Simulation summary

amorphous-phase InGaZnO4, In atom (bonded to 6 O at 2.11 to 2.32 Å), defect-free, quenched sample 3 by HSE06 on r2SCAN geometries (remark: such values missed their lab check, which had only other elements; a learned potential made the glass) => ¹¹⁵In C_Q -188 MHz